Calculated properties

[HISS] Si dangling bond bonded to two O atoms and one Si atom near the interface between SiO2 and Si(110), 1.4 Å into the amorphous SiO2 from interface 1, total charge 0, reaction: among the atoms of Si• + H2S, a step that breaks S-H and forms Si-H (remark: one path at one site in one model; the products have a lower arrangement; not checked against measurements): energy of the final state with respect to the neutral dangling bond plus free H2S = 0.47 eV